* Y2RuGa2 (space group C2/m): r2SCAN reflectance at 450 nm 44 %, reflectance at 550 nm 51 %, reflectance at 633 nm 52 %, reflectance at 650 nm 54 %